Simulation summary

Calculations on an O atom (bonded to 3 In at 2.08 to 2.13 Å) in amorphous InGaZnO4 (defect-free, melt-quenched sample 6) with DFT-r2SCAN (remark: such values missed their lab check; a learned potential made the glass) yield a quadrupole coupling C_Q of ¹⁷O of 5.23 MHz and a field-gradient asymmetry η of 0.35.
Calculations on an O atom (in OH; bonded to H, and to Ir of the surface; accepting an H bond from O) of reacted H2O2 (split into 2 × OH (on Ir)) on Ir(111)-(2×2) with 0.25 ML of O in fcc sites (adsorbed at a surface density of 0.98 × 10¹⁴ per cm²) with RPBE ΔSCF on r2SCAN+rVV10 geometries (remark: not checked against measurements; other products may be lower) yield a core-level O 1s binding-energy shift (relative to O bonded to H and O in gaseous H2O2, after adding the adsorbate-free surface's work function) of -5.14 eV.
With DFT-HSE06, we obtain for near-interfacial V_O in an amorphous Al2O3/InGaZnO4 bilayer, both layers amorphous (layer: amorphous InGaZnO4, distance from interface 2: 1.6 Å, bonded atoms: 2 In + 2 Zn, Fermi level: VBM of a-InGaZnO4, reference: O2 molecules) (remark: one site in one model; includes a wider rearrangement of the stack; not checked against measurements) a formation energy (charge +1) of 1.35 eV.
Calculations on the gas-phase reaction AlH2(iPr) → AlH2 + iPr with a collision-limit estimate on PBE0-D3(BJ) (remark: not checked against measurements) yield a log10 of an upper bound on the high-pressure rate constant in s⁻¹ (200 °C) of -12.2, a log10 of an upper bound on the high-pressure rate constant in s⁻¹ (300 °C) of -6.9 and a log10 of an upper bound on the high-pressure rate constant in s⁻¹ (400 °C) of -3.2.
Calculations on the reaction C5H13O3Si* + H* → C5H14O3Si at a full inhibitor layer of trimethoxy(propyl)silane (bound by Si(nPr)(OMe)3 + H* → SiC5H13O2* + CH4O; 2.8 per nm²) on amorphous SiO2 with 4.1 OH per nm² (1.45 nm² cell) with rev-vdW-DF2//r2SCAN+rVV10 (remark: r2SCAN+rVV10 missed its lab check on layers' densities and losses; a higher saddle may lie on the way; one patch of a glass that a learned potential made; the slab has a lower form) yield an activation barrier of 3.30 eV.
Calculations on the reaction [C2H6N]* + Ru(tmm)(CO)3 → [C2H6N]Ru(tmm)(CO)2* + CO (Ru(tmm)(CO)3 = tricarbonyl(trimethylenemethane)ruthenium) at a full inhibitor layer of bis(dimethylamino)dimethylsilane (bound by SiMe2(NMe2)2 → SiC4H12N* + C2H6N*; 1.1 per nm²) on pristine (100) surface of TiN (supercell area of 1.78 nm²) with r2SCAN+rVV10 (remark: not checked against measurements; its electronic state is in doubt; other bonds change too) yield a reaction energy (from the separated reactants to the adsorbed products) of 0.68 eV and a reaction energy (from the separated reactants to the separated products) of 1.68 eV.
Calculations on an isolated system of one neutral chromium atom and one neutral krypton atom (most stable electronic state found within the spin-unrestricted approach) with scalar-relativistic Hartree-Fock (remark: unlike r2SCAN's) yield a net number of unpaired spins (0.35 Å apart) of 2, a net number of unpaired spins (1 Å apart) of 4 and a net number of unpaired spins (1.6 Å apart) of 6.
With r2SCAN+rVV10, we obtain for monoclinic (P21/c) Hf0.5Zr0.5O2 where Y and Gd occupy 3.12% and 3.12% of the cation sites and compensating vacancies occupy 1.56% of the O sites (0 GPa, Hf15Zr15YGdO63 quasirandom supercell, single configuration) (remark: not checked against measurements) a Hill bulk modulus of 189 GPa and a Hill shear modulus of 92 GPa.